{"formula": "Bi₂Ba₂O₅", "sg": "P2₁/c", "xc": "Boltzmann equation in r2SCAN", "coherence fraction κC/(κP + κC) at room temperature from r2SCAN BTE calculations [%]": 31.84, "lattice thermal conductivity anisotropy κ_max/κ_min at room temperature (r2SCAN)": 1.58, "lattice thermal conductivity along the least conductive direction at room temperature (r2SCAN) [W m-1 K-1]": 1.02, "mean relative phonon linewidth at room temperature (r2SCAN) [%]": 6.4, "mean κ_lat at room temperature obtained by solving the phonon Boltzmann equation with r2SCAN force constants [W m-1 K-1]": 1.30}
{"formula": "VLiF₃", "sg": "R3c", "xc": "Boltzmann equation in r2SCAN", "coherence fraction κC/(κP + κC) at room temperature from r2SCAN BTE calculations [%]": 17.97, "mean relative phonon linewidth at room temperature (BTE, r2SCAN) [%]": 4.13}
{"formula": "RhZr₃O", "sg": "Cmcm", "xc": "Boltzmann equation in r2SCAN+rVV10", "coherence fraction κC/(κP + κC) at room temperature from r2SCAN BTE calculations [%]": 4.08, "mean relative phonon linewidth at room temperature (BTE, r2SCAN) [%]": 2.03}
{"formula": "ordered Mg₀.₇₅Cd₀.₂₅Se", "sg": "P4̄3m", "xc": "Boltzmann equation in r2SCAN", "coherence fraction κC/(κP + κC) at room temperature from r2SCAN BTE calculations [%]": 1.36, "lattice thermal conductivity anisotropy ratio κ_max/κ_min at room temperature (BTE, r2SCAN)": 1.00, "r2SCAN BTE phonon thermal conductivity κph in the direction of poorest heat conduction at room temperature [W m-1 K-1]": 9.35, "mean relative phonon linewidth at room temperature (r2SCAN) [%]": 0.8, "mean κ_lat at room temperature obtained by solving the phonon Boltzmann equation with r2SCAN force constants [W m-1 K-1]": 9.35}
{"formula": "LiScO2", "sg": "I41/amd", "xc": "Boltzmann equation in r2SCAN", "coherence fraction κC/(κP + κC) at room temperature from r2SCAN BTE calculations [%]": 11.59, "lattice thermal conductivity anisotropy ratio κ_max/κ_min at room temperature (BTE, r2SCAN)": 1.05, "r2SCAN BTE phonon thermal conductivity κph in the direction of poorest heat conduction at room temperature [W m-1 K-1]": 5.65, "mean relative phonon linewidth at room temperature (BTE, r2SCAN) [%]": 6.28, "lattice thermal conductivity (κxx + κyy + κzz)/3 at room temperature in r2SCAN [W m-1 K-1]": 5.82}
{"formula": "BeZn₃Se₄", "sg": "P4̄3m", "xc": "Boltzmann equation in r2SCAN", "coherence fraction κC/(κP + κC) at room temperature from r2SCAN BTE calculations [%]": 1.00, "lattice thermal conductivity anisotropy ratio κ_max/κ_min at room temperature (BTE, r2SCAN)": 1.00, "r2SCAN BTE phonon thermal conductivity κph in the direction of poorest heat conduction at room temperature [W m-1 K-1]": 15.97, "mean relative phonon linewidth at room temperature (r2SCAN) [%]": 0.7, "mean κ_lat at room temperature obtained by solving the phonon Boltzmann equation with r2SCAN force constants [W m-1 K-1]": 15.97}
{"formula": "AgZnGaSe3", "sg": "Cm", "xc": "Boltzmann equation in r2SCAN+rVV10", "coherence fraction κC/(κP + κC) at room temperature from r2SCAN BTE calculations [%]": 6.00, "lattice thermal conductivity anisotropy ratio κ_max/κ_min at room temperature (BTE, r2SCAN)": 1.59, "r2SCAN BTE phonon thermal conductivity κph in the direction of poorest heat conduction at room temperature [W m-1 K-1]": 1.47, "mean relative phonon linewidth at room temperature (BTE, r2SCAN) [%]": 3.40, "direction-averaged lattice thermal conductivity κL at room temperature from dispersion-corrected r2SCAN [W m-1 K-1]": 1.84}
{"formula": "rhombohedral lanthanum oxide fluoride", "xc": "Boltzmann equation in r2SCAN", "coherence fraction κC/(κP + κC) at room temperature from r2SCAN BTE calculations [%]": 3.00, "lattice thermal conductivity anisotropy ratio κ_max/κ_min at room temperature (BTE, r2SCAN)": 1.64, "r2SCAN BTE phonon thermal conductivity κph in the direction of poorest heat conduction at room temperature [W m-1 K-1]": 4.98, "mean relative phonon linewidth at room temperature (BTE, r2SCAN) [%]": 2.20, "lattice thermal conductivity (κxx + κyy + κzz)/3 at room temperature in r2SCAN [W m-1 K-1]": 7.1}
{"formula": "defect chalcopyrite mercury gallium telluride", "xc": "Boltzmann equation in r2SCAN+rVV10", "coherence fraction κC/(κP + κC) at room temperature from r2SCAN BTE calculations [%]": 2.21, "lattice thermal conductivity anisotropy ratio κ_max/κ_min at room temperature (BTE, r2SCAN)": 1.03, "r2SCAN BTE phonon thermal conductivity κph in the direction of poorest heat conduction at room temperature [W m-1 K-1]": 1.88, "mean relative phonon linewidth at room temperature (BTE, r2SCAN) [%]": 1.39, "mean κ_lat at room temperature obtained by solving the phonon Boltzmann equation with r2SCAN force constants [W m-1 K-1]": 1.92}
{"formula": "Cu2CdSnTeS3", "sg": "Cm", "xc": "Boltzmann equation in r2SCAN", "coherence fraction κC/(κP + κC) at room temperature from r2SCAN BTE calculations [%]": 1.98, "lattice thermal conductivity anisotropy ratio κ_max/κ_min at room temperature (BTE, r2SCAN)": 1.21, "r2SCAN BTE phonon thermal conductivity κph in the direction of poorest heat conduction at room temperature [W m-1 K-1]": 3.90, "mean relative phonon linewidth at room temperature (BTE, r2SCAN) [%]": 2.76, "lattice thermal conductivity (κxx + κyy + κzz)/3 at room temperature in r2SCAN [W m-1 K-1]": 4.33}
{"formula": "InAsSe", "sg": "Pnma", "xc": "Boltzmann equation in r2SCAN+rVV10", "coherence fraction κC/(κP + κC) at room temperature from r2SCAN BTE calculations [%]": 1.49, "lattice thermal conductivity anisotropy ratio κ_max/κ_min at room temperature (BTE, r2SCAN)": 11.78, "r2SCAN BTE phonon thermal conductivity κph in the direction of poorest heat conduction at room temperature [W m-1 K-1]": 0.93, "mean relative phonon linewidth at room temperature (BTE, r2SCAN) [%]": 1.38, "mean κ_lat at room temperature obtained by solving the phonon Boltzmann equation with r2SCAN force constants [W m-1 K-1]": 5.35}
{"formula": "potassium tetrasilicate (K₂Si₄O₉)", "sg": "P1̄", "xc": "Boltzmann equation in r2SCAN", "coherence fraction κC/(κP + κC) at room temperature from r2SCAN BTE calculations [%]": 35.00, "lattice thermal conductivity anisotropy ratio κ_max/κ_min at room temperature (BTE, r2SCAN)": 3.03, "lattice thermal conductivity along the least conductive direction at room temperature (r2SCAN) [W m-1 K-1]": 0.71, "mean relative phonon linewidth at room temperature (BTE, r2SCAN) [%]": 5.70, "mean κ_lat at room temperature obtained by solving the phonon Boltzmann equation with r2SCAN force constants [W m-1 K-1]": 1.42}
{"formula": "K4Hf5O12", "sg": "P-3m1", "xc": "Boltzmann equation in r2SCAN", "coherence fraction κC/(κP + κC) at room temperature from r2SCAN BTE calculations [%]": 13.40, "lattice thermal conductivity anisotropy ratio κ_max/κ_min at room temperature (BTE, r2SCAN)": 1.44, "r2SCAN BTE phonon thermal conductivity κph in the direction of poorest heat conduction at room temperature [W m-1 K-1]": 3.11, "mean relative phonon linewidth at room temperature (BTE, r2SCAN) [%]": 2.77, "lattice thermal conductivity (κxx + κyy + κzz)/3 at room temperature in r2SCAN [W m-1 K-1]": 4.01}
{"formula": "BiIn₂As", "sg": "I4̄2d", "xc": "Boltzmann equation in r2SCAN+rVV10", "coherence fraction κC/(κP + κC) at room temperature from r2SCAN BTE calculations [%]": 1.68, "mean relative phonon linewidth at room temperature (BTE, r2SCAN) [%]": 1.56}
{"formula": "MgCaLiSiN₃", "sg": "C2/m", "xc": "Boltzmann equation in r2SCAN", "coherence fraction κC/(κP + κC) at room temperature from r2SCAN BTE calculations [%]": 11.00, "lattice thermal conductivity anisotropy ratio κ_max/κ_min at room temperature (BTE, r2SCAN)": 1.37, "lattice thermal conductivity along the least conductive direction at room temperature (r2SCAN) [W m-1 K-1]": 4.56, "mean relative phonon linewidth at room temperature (BTE, r2SCAN) [%]": 2.40, "mean κ_lat at room temperature obtained by solving the phonon Boltzmann equation with r2SCAN force constants [W m-1 K-1]": 5.50}
{"formula": "Cd₂CaAs₂", "sg": "P3̄m1", "xc": "Boltzmann equation in r2SCAN", "coherence fraction κC/(κP + κC) at room temperature from r2SCAN BTE calculations [%]": 5.70, "lattice thermal conductivity anisotropy ratio κ_max/κ_min at room temperature (BTE, r2SCAN)": 1.21, "r2SCAN BTE phonon thermal conductivity κph in the direction of poorest heat conduction at room temperature [W m-1 K-1]": 2.09, "mean relative phonon linewidth at room temperature (BTE, r2SCAN) [%]": 3.79, "lattice thermal conductivity (κxx + κyy + κzz)/3 at room temperature in r2SCAN [W m-1 K-1]": 2.4}
{"formula": "ThAgCsS₃", "sg": "Cmcm", "xc": "Boltzmann equation in r2SCAN+rVV10", "coherence fraction κC/(κP + κC) at room temperature from r2SCAN BTE calculations [%]": 3.87, "lattice thermal conductivity anisotropy ratio κ_max/κ_min at room temperature (BTE, r2SCAN)": 4.01, "r2SCAN BTE phonon thermal conductivity κph in the direction of poorest heat conduction at room temperature [W m-1 K-1]": 0.90, "mean relative phonon linewidth at room temperature (BTE, r2SCAN) [%]": 2.01, "direction-averaged lattice thermal conductivity κL at room temperature from dispersion-corrected r2SCAN [W m-1 K-1]": 2.37}
{"formula": "Sn₂MgO₅", "sg": "Cmcm", "xc": "Boltzmann equation in r2SCAN", "coherence fraction κC/(κP + κC) at room temperature from r2SCAN BTE calculations [%]": 3.15, "lattice thermal conductivity anisotropy ratio κ_max/κ_min at room temperature (BTE, r2SCAN)": 1.17, "r2SCAN BTE phonon thermal conductivity κph in the direction of poorest heat conduction at room temperature [W m-1 K-1]": 10.02, "mean relative phonon linewidth at room temperature (r2SCAN) [%]": 2.3, "lattice thermal conductivity (κxx + κyy + κzz)/3 at room temperature in r2SCAN [W m-1 K-1]": 11.07}
{"formula": "Sc3CrO6", "sg": "R-3", "xc": "Boltzmann equation in r2SCAN", "coherence fraction κC/(κP + κC) at room temperature from r2SCAN BTE calculations [%]": 3.71, "mean relative phonon linewidth at room temperature (BTE, r2SCAN) [%]": 0.94}
{"formula": "Sc2GeP", "sg": "Cmcm", "xc": "Boltzmann equation in r2SCAN", "coherence fraction κC/(κP + κC) at room temperature from r2SCAN BTE calculations [%]": 1.21, "mean relative phonon linewidth at room temperature (BTE, r2SCAN) [%]": 0.57}
{"formula": "B", "sg": "Pnnm", "xc": "Boltzmann equation in r2SCAN", "coherence fraction κC/(κP + κC) at room temperature from r2SCAN BTE calculations [%]": 1.31, "lattice thermal conductivity anisotropy ratio κ_max/κ_min at room temperature (BTE, r2SCAN)": 2.22, "lattice thermal conductivity along the least conductive direction at room temperature (r2SCAN) [W m-1 K-1]": 27.9, "mean relative phonon linewidth at room temperature (BTE, r2SCAN) [%]": 0.58, "mean κ_lat at room temperature obtained by solving the phonon Boltzmann equation with r2SCAN force constants [W m-1 K-1]": 42.98, "lab value": "B (β-rhombohedral, R-3m): thermal conductivity 27.4 W/(m K) (298 K)"}
{"formula": "AlGaCu₂S₄", "sg": "I4̄", "xc": "Boltzmann equation in r2SCAN", "coherence fraction κC/(κP + κC) at room temperature from r2SCAN BTE calculations [%]": 1.43, "lattice thermal conductivity anisotropy ratio κ_max/κ_min at room temperature (BTE, r2SCAN)": 1.05, "r2SCAN BTE phonon thermal conductivity κph in the direction of poorest heat conduction at room temperature [W m-1 K-1]": 7.88, "mean relative phonon linewidth at room temperature (r2SCAN) [%]": 2.6, "lattice thermal conductivity (κxx + κyy + κzz)/3 at room temperature in r2SCAN [W m-1 K-1]": 8.17}
{"formula": "Sn₂Cd₂AsP₃", "sg": "C2", "xc": "Boltzmann equation in r2SCAN", "coherence fraction κC/(κP + κC) at room temperature from r2SCAN BTE calculations [%]": 0.40, "lattice thermal conductivity anisotropy ratio κ_max/κ_min at room temperature (BTE, r2SCAN)": 1.16, "r2SCAN BTE phonon thermal conductivity κph in the direction of poorest heat conduction at room temperature [W m-1 K-1]": 11.93, "mean relative phonon linewidth at room temperature (BTE, r2SCAN) [%]": 0.88, "mean κ_lat at room temperature obtained by solving the phonon Boltzmann equation with r2SCAN force constants [W m-1 K-1]": 12.84}
{"formula": "PdNdBr", "sg": "P3̄m1", "xc": "Boltzmann equation in r2SCAN+rVV10", "coherence fraction κC/(κP + κC) at room temperature from r2SCAN BTE calculations [%]": 8.00, "lattice thermal conductivity anisotropy κ_max/κ_min at room temperature (dispersion-corrected r2SCAN)": 3.43, "r2SCAN BTE phonon thermal conductivity κph in the direction of poorest heat conduction at room temperature [W m-1 K-1]": 0.56, "average frequency-normalised phonon broadening at room temperature from r2SCAN including dispersion interactions [%]": 3.0, "mean κ_lat at room temperature obtained by solving the phonon Boltzmann equation with r2SCAN force constants [W m-1 K-1]": 1.46}
{"formula": "zirconium oxide sulfide (ZrOS)", "sg": "P2₁3", "xc": "Boltzmann equation in r2SCAN", "coherence fraction κC/(κP + κC) at room temperature from r2SCAN BTE calculations [%]": 1.93, "lattice thermal conductivity anisotropy ratio κ_max/κ_min at room temperature (BTE, r2SCAN)": 1.00, "r2SCAN BTE phonon thermal conductivity κph in the direction of poorest heat conduction at room temperature [W m-1 K-1]": 9.13, "mean relative phonon linewidth at room temperature (BTE, r2SCAN) [%]": 0.76, "lattice thermal conductivity (κxx + κyy + κzz)/3 at room temperature in r2SCAN [W m-1 K-1]": 9.13}
{"formula": "CdAg₂SiTe₃S", "sg": "Cm", "xc": "Boltzmann equation in r2SCAN", "coherence fraction κC/(κP + κC) at room temperature from r2SCAN BTE calculations [%]": 13.20, "lattice thermal conductivity anisotropy κ_max/κ_min at room temperature (r2SCAN)": 1.23, "lattice thermal conductivity along the least conductive direction at room temperature (r2SCAN) [W m-1 K-1]": 0.66, "mean relative phonon linewidth at room temperature (r2SCAN) [%]": 5.8, "mean κ_lat at room temperature obtained by solving the phonon Boltzmann equation with r2SCAN force constants [W m-1 K-1]": 0.74}
{"formula": "GaCuSeS", "sg": "I2₁2₁2₁", "xc": "Boltzmann equation in r2SCAN", "coherence fraction κC/(κP + κC) at room temperature from r2SCAN BTE calculations [%]": 1.70, "lattice thermal conductivity anisotropy ratio κ_max/κ_min at room temperature (BTE, r2SCAN)": 1.05, "r2SCAN BTE phonon thermal conductivity κph in the direction of poorest heat conduction at room temperature [W m-1 K-1]": 6.92, "mean relative phonon linewidth at room temperature (BTE, r2SCAN) [%]": 2.27, "mean κ_lat at room temperature obtained by solving the phonon Boltzmann equation with r2SCAN force constants [W m-1 K-1]": 7.11}
{"formula": "Mg3WN4", "sg": "Pmn21", "xc": "Boltzmann equation in r2SCAN", "coherence fraction κC/(κP + κC) at room temperature from r2SCAN BTE calculations [%]": 0.63, "lattice thermal conductivity anisotropy ratio κ_max/κ_min at room temperature (BTE, r2SCAN)": 1.32, "r2SCAN BTE phonon thermal conductivity κph in the direction of poorest heat conduction at room temperature [W m-1 K-1]": 31.51, "mean relative phonon linewidth at room temperature (BTE, r2SCAN) [%]": 0.66, "lattice thermal conductivity (κxx + κyy + κzz)/3 at room temperature in r2SCAN [W m-1 K-1]": 37.3}
{"formula": "Ag2HgGeTe4", "sg": "I-4", "xc": "Boltzmann equation in r2SCAN+rVV10", "coherence fraction κC/(κP + κC) at room temperature from r2SCAN BTE calculations [%]": 25.70, "lattice thermal conductivity anisotropy ratio κ_max/κ_min at room temperature (BTE, r2SCAN)": 1.45, "r2SCAN BTE phonon thermal conductivity κph in the direction of poorest heat conduction at room temperature [W m-1 K-1]": 0.30, "mean relative phonon linewidth at room temperature (BTE, r2SCAN) [%]": 7.29, "mean κ_lat at room temperature obtained by solving the phonon Boltzmann equation with r2SCAN force constants [W m-1 K-1]": 0.39, "mean phonon thermal conductivity κph at room temperature and 20 nm grain size calculated using r2SCAN with van der Waals corrections [W m-1 K-1]": 0.298}
{"formula": "BiY₃O₇", "sg": "Cmcm", "xc": "Boltzmann equation in r2SCAN", "coherence fraction κC/(κP + κC) at room temperature from r2SCAN BTE calculations [%]": 19.43, "lattice thermal conductivity anisotropy κ_max/κ_min at room temperature (r2SCAN)": 1.4, "lattice thermal conductivity along the least conductive direction at room temperature (r2SCAN) [W m-1 K-1]": 2.47, "mean relative phonon linewidth at room temperature (r2SCAN) [%]": 6.3, "mean κ_lat at room temperature obtained by solving the phonon Boltzmann equation with r2SCAN force constants [W m-1 K-1]": 2.83}
{"formula": "SrCu2O2", "sg": "I41/amd", "xc": "Boltzmann equation in r2SCAN", "coherence fraction κC/(κP + κC) at room temperature from r2SCAN BTE calculations [%]": 13.31, "lattice thermal conductivity anisotropy ratio κ_max/κ_min at room temperature (BTE, r2SCAN)": 1.09, "lattice thermal conductivity along the least conductive direction at room temperature (r2SCAN) [W m-1 K-1]": 2.45, "mean relative phonon linewidth at room temperature (BTE, r2SCAN) [%]": 5.58, "mean κ_lat at room temperature obtained by solving the phonon Boltzmann equation with r2SCAN force constants [W m-1 K-1]": 2.52}
{"formula": "cubic barium difluoride", "sg": "Fm3̄m", "xc": "Boltzmann equation in r2SCAN", "coherence fraction κC/(κP + κC) at room temperature from r2SCAN BTE calculations [%]": 1.50, "lattice thermal conductivity anisotropy ratio κ_max/κ_min at room temperature (BTE, r2SCAN)": 1.00, "r2SCAN BTE phonon thermal conductivity κph in the direction of poorest heat conduction at room temperature [W m-1 K-1]": 7.97, "mean relative phonon linewidth at room temperature (BTE, r2SCAN) [%]": 2.64, "lattice thermal conductivity (κxx + κyy + κzz)/3 at room temperature in r2SCAN [W m-1 K-1]": 7.97, "lab value": "thermal conductivity 11.7 W/(m K) (cubic, 286 K)"}